{"formula": "ordered Mg0.5Zn0.5O (11-20)", "sg": "P3m1, #156", "case": "film thickness 8.2 Å", "xc": "HSE06@PBE", "valence band maximum below the vacuum level [eV]": 7.2}